First-principles data

Q: What does PW6B95-D3(BJ)//ωB97X-D3(BJ) give for the gas-phase ligand exchange Rh(MeCp)(chd) + Al(CH3)3 → Rh(CH3)(chd) + Al(MeCp)(CH3)2 (chd: 1,3-cyclohexadiene) (remark: not checked against measurements)?
A: The ΔH$_{TS}$ (298 K, singlet, step 1 of 2, vs. separated reactants) is 49.1 kJ/mol.

Task: estimate the PW6B95-D3(BJ)//ωB97X-D3(BJ) result for the gas-phase protolysis Ti(N(CH3)2)3Cp + HCOOH → Ti(N(CH3)2)2(HCOO)Cp + HN(CH3)2 (remark: the same calculation in ωB97M-V missed its lab check on activation energies; a lower saddle may exist).
Answer: ΔH$_{TS}$ (298 K, singlet, step 2 of 2, vs. separated reactants) -54.8 kJ/mol

Task: estimate the PBE0-D3(BJ)//ωB97X-D3(BJ) result for the gas-phase ligand exchange Co(EtCp)2 + AlH3 → CoH(EtCp) + AlH2(EtCp) (remark: not checked against measurements).
Answer: transition-state enthalpy at 298 K relative to the separated reactants, doublet path, step 2 of 2 -48.0 kJ/mol

Task: estimate the PBE0-D3(BJ)//ωB97X-D3(BJ) result for the gas-phase ligand exchange BBr3 + BCl3 → BBr2Cl + BBrCl2 (remark: not checked against measurements).
Answer: ΔH$_{TS}$ (298 K, singlet, step 1 of 2, vs. separated reactants) 50.5 kJ/mol

Task: estimate the ωB97M-V//ωB97X-D3(BJ) result for the gas-phase proton-transfer reaction Ta(OH)$_{2}$Br$_{3}$ + H$_{2}$O → Ta(OH)$_{3}$Br$_{2}$ + HBr (remark: this method missed its lab check on activation energies; a lower saddle may exist).
Answer: ΔH$_{TS}$ (298 K, singlet, step 2 of 2, vs. separated reactants) -9.2 kJ/mol

Q: What does r2SCAN-D4//ωB97X-D3(BJ) give for the gas-phase addition MoO2(acac)2 + BCl3 → MoO(BCl2O)(acac)2Cl (acac: acetylacetonate) (remark: not checked against measurements)?
A: The ΔH$_{TS}$ (298 K, singlet, step 2 of 2, vs. separated reactants) is -33.4 kJ/mol.

Q: What does r2SCAN-D4//ωB97X-D3(BJ) give for the metathesis reaction ZrCl$_{4}$ + BBr$_{3}$ → ZrBrCl$_{3}$ + BBr$_{2}$Cl in the gas phase (remark: not checked against measurements)?
A: The ΔH$_{TS}$ (298 K, singlet, step 2 of 2, vs. separated reactants) is 3.8 kJ/mol.

Q: What does PW6B95-D3(BJ)//ωB97X-D3(BJ) give for the metathesis reaction RhCl3 + In(CH3)3 → Rh(CH3)Cl2 + In(CH3)2Cl in the gas phase (remark: not checked against measurements; a ground state's spin is unsure; part of the path wasn't followed, so the barrier may be higher)?
A: The ΔH‡(298 K) from separated reactants on the singlet surface is -135.0 kJ/mol.

Task: estimate the PBE0-D3(BJ)//ωB97X-D3(BJ) result for the gas-phase abstraction reaction of HfF$_{4}$ with SiCl$_{3}$ to give HfF$_{3}$ and SiCl$_{3}$F (remark: the same calculation in ωB97M-V missed its lab check on activation energies; the saddle lies below the separated products; part of the path wasn't followed, so the barrier may be higher; strong spin-orbit coupling is left out).
Answer: transition-state enthalpy at 298 K (relative to the separated reactants, doublet path) 22.5 kJ/mol

Task: estimate the PBE0-D3(BJ)//ωB97X-D3(BJ) result for the gas-phase reaction CoCp(CO)2 + Si(OCH3)(OSiH3)3 → Co(CH3O)(CO)2 + Si(OSiH3)3(cyclo[CHCHCHCHCH]) (second reactant: a molecular model of a methoxy group; surface modeled: silica) (remark: not checked against measurements).
Answer: ΔH$_{TS}$ (298 K, singlet, step 2 of 2, vs. separated reactants) 230.3 kJ/mol

Task: estimate the ωB97M-V//ωB97X-D3(BJ) (ωB97X-V for some structures) result for the silyl-transfer reaction ReCl$_{5}$ + Si$_{2}$H$_{6}$ → Re(SiH$_{3}$)Cl$_{4}$ + SiH$_{3}$Cl in the gas phase (remark: not checked against measurements; a lower saddle may exist; part of the path wasn't followed, so the barrier may be higher; strong spin-orbit coupling is left out).
Answer: triplet-path TS enthalpy at 298 K with respect to infinitely separated reactants 84.6 kJ/mol

Task: estimate the PBE0-D3(BJ)//ωB97X-D3(BJ) result for the gas-phase ligand exchange HfF4 + BCl3 → HfClF3 + BCl2F (remark: not checked against measurements).
Answer: ΔH$_{TS}$ (298 K, singlet, step 1 of 2, vs. separated reactants) -8.0 kJ/mol

Task: estimate the ωB97M-V//ωB97X-D3(BJ) (ωB97X-V for some structures) result for the metathesis reaction W(CH$_{3}$)$_{6}$ + AlH$_{3}$ → WH(CH$_{3}$)$_{5}$ + AlH$_{2}$(CH$_{3}$) in the gas phase (remark: not checked against measurements).
Answer: ΔH$_{TS}$ (298 K, singlet, step 1 of 2, vs. separated reactants) -20.7 kJ/mol

Task: estimate the r2SCAN-D4//ωB97X-D3(BJ) result for the metathesis reaction Nb(CH$_{3}$)$_{3}$Cl$_{2}$ + BH$_{3}$ → NbH(CH$_{3}$)$_{2}$Cl$_{2}$ + BH$_{2}$CH$_{3}$ in the gas phase (remark: not checked against measurements; part of the path wasn't followed, so the barrier may be higher).
Answer: ΔH‡(298 K) from separated reactants on the singlet surface 17.9 kJ/mol

Q: What does r2SCAN-D4//ωB97X-D3(BJ) give for Ru(dmbd)(CO)$_{2}$(g) + PH$_{3}$(g) → RuH(dmbd)(PH$_{2}$)(CO)$_{2}$(g) (oxidative addition) (dmbd: 2,3-dimethylbutadiene) (remark: the same calculation in ωB97M-V missed its lab check on activation energies; a lower saddle may exist)?
A: The ΔH$_{TS}$ (298 K, singlet, step 2 of 2, vs. separated reactants) is -47.3 kJ/mol.

Task: estimate the PW6B95-D3(BJ)//ωB97X-D3(BJ) result for the gas-phase ligand exchange Rh(acac)(cod) + SiCl$_{4}$ → Rh(cod)Cl + SiCl$_{3}$OC(CH$_{3}$)(CHC(CH$_{3}$)(O)) (acac: acetylacetonate, cod: 1,5-cyclooctadiene) (remark: not checked against measurements).
Answer: ΔH$_{TS}$ (298 K, singlet, step 2 of 2, vs. separated reactants) 15.3 kJ/mol